Q: What does HSE06-D3(BJ)//r2SCAN+rVV10 give for the reaction Co(C2H5)* + Cl* → CoCl(C2H5)(g) at the added Co atom (originally bonded to 4 Cl) on CoCl2(10-14) with one added CoCl2 unit (1.49 nm² cell) (remark: not checked against measurements; another spin state is close in energy)?
A: The E_des(etch product) is 0.98 eV.

Task: estimate the PBE0-D3(BJ)//ωB97X-D3(BJ) result for the gas-phase ligand exchange IrHF5 + BH3 → IrH2F4 + BH2F (remark: not checked against measurements; a species has a lower, rearranged form; strong spin-orbit coupling is left out).
Answer: H(products) − H(reactants) at 298 K -278.8 kJ/mol

Task: estimate the RPBE on rescaled r2SCAN geometries result for interstitial I in RuAl [Pm-3m] (most stable site, I taken from I2 gas) (remark: not checked against measurements; the lowest interstitial has a host atom off its site, which may take a high barrier to reach; the small cell strains the interstitial, raising its energy).
Answer: E_sol (no ZPE) 8.29 eV and solution energy including r2SCAN zero-point energy 8.32 eV

Task: estimate the DD-r2SCAN result for Au on Si's site next to Bi on Si's site in diamond cubic Si [Fd-3m] (net spin 3 μB at charge +1 and 2 μB at charge 0, in a metastable form at charge 0) (remark: the spin is unsure; such values missed their lab check).
Answer: Franck–Condon shift dFC in charge state +1, from the geometry of charge state 0 0.09 eV, Huang–Rhys factor on the q = +1 potential energy surface, starting from the q = 0 structure 6.5, effective vibrational energy ħΩ of the charge +1 state along the +1/0 configuration coordinate 14 meV, Franck–Condon shift dFC in charge state 0, from the geometry of charge state +1 0.09 eV, Huang–Rhys factor on the q = 0 potential energy surface, starting from the q = +1 structure 6.5 and effective vibrational energy ħΩ of the charge 0 state along the +1/0 configuration coordinate 14 meV

Q: What does PBEsol give for the band of the symmetric C-H stretch of CH3 bonded to N (one mode per cell) at the reacting site after the step SiMe3(NMe2) → SiMe3* + NMe2* on unpassivated Ge(100) reconstructed into asymmetric dimers with p(2×2) periodicity (simulation cell of 1.3 nm²) (remark: not checked against measurements; the product may have lower forms)?
A: The IR intensity per cell from the dynamic dipole normal to the surface is 6.6 km/mol.

Task: estimate the optB88-vdW on rev-vdW-DF2 geometries result for an ordered monolayer of the thiol C6H6S (R-SH → RS* + H*, R = phenyl, H* on a surface anion) on bare tetragonal SrTiO3(001), TiO2-ended (remark: not checked against measurements; a small difference, which magnifies errors; at one density or more, not every molecule is bonded to the surface; at one density or more, protons moved, so the layer isn't quite the equation's product).
Answer: differential reaction energy per molecule from 3.30 to 4.95 molecules/nm² (negative = favorable) -0.9 eV

Q: What does r2SCAN give for substitutional Be on the Al site next to a vacancy on the As sublattice in aluminum arsenide (charge state -1, Cs symmetry)?
A: The mean Be–As distance over 3 neighbors of the defect Be atom in a 64-site cell with one k-point is 2.224 Å and the total spin magnetic moment is 1 μB.

Q: What does LAK on r2SCAN geometries give for GaN (P63mc) with P on 6.25% of the N sites (2.7×10²¹ cm⁻³) (periodic array of neutral dopants, at the undoped r2SCAN lattice, no spin-orbit coupling) (remark: not checked against measurements; the valence band edge is ill-defined)?
A: The calculated mean energy of the P p level in the gap above the valence band edge is 0.26 eV, the calculated P p gap-state band bottom, measured from the valence-band maximum is -0.43 eV, the calculated upper edge of the P-p gap band vs. VBM is 0.77 eV, the electron filling of the phosphorus p level in the bandgap is 100 % and the P-atom weight of the P p gap level is 28 %.